Simulation summary

| Compound | Method | Remark | Activation barrier from the adsorbed reactant [eV] |
|---|---|---|---|
| the reaction SiHF2* → SiF2* + H* on Ir(100) | optB88-vdW//rev-vdW-DF2 | the same calculation in rev-vdW-DF2 missed its lab check; the saddle is mainly another motion than the bond's breaking | 0.02 |